At the the study of adsorption in BEEF-vdW (on RPBE's structures) level, the (1 1 0) facet of HfTaV4 [P4/mmm] (slab: large) shows a spread of the adsorption energy of CO over BEEF-vdW's ensemble of 0.32 eV.

At the the study of adsorption in BEEF-vdW (on RPBE's structures) level, the (130) surface of Ta4SiC2 [Cmcm] shows a spread of the adsorption energy of CO over BEEF-vdW's ensemble of 0.18 eV.